Calculated properties

According to r²SCAN, ScCrRh2 (space group P4/mmm) has an elastic tensor component C11 of 253 GPa, an elastic tensor component C12 of 86.5 GPa, an elastic tensor component C13 of 155 GPa, an elastic tensor component C33 of 180 GPa, an elastic tensor component C44 of 88.8 GPa and an elastic tensor component C66 of 45.1 GPa.
According to r²SCAN, InGa₂Ge₂ (space group #139) has an unscreened Drude plasma frequency ħω_p of 5.98 eV, a smallest eigenvalue of the unscreened plasma frequency tensor of 4.50 eV, a lowest volume plasmon energy Ep of 13.76 eV, a quasi-static Q_LSPR (−ε1/ε2) at 633 nm of 0.16, a percentage of solar radiation absorbed by an opaque slab of 30 % and a visible light transmittance of a 10 nm film of 9 %.